Calculations on a Si vacancy near the interface of SiO2 on Si(001) under 1.5% biaxial tension (2.1 Å into the Si from interface 1, at a site bonded to 4 Si) with DFT (r2SCAN) (remark: one site in one model; shallow levels aren't counted; the defect moves or rebonds away from this site; includes a wider rearrangement of the stack) yield a stable charge across the gap of Si of 0.00 e.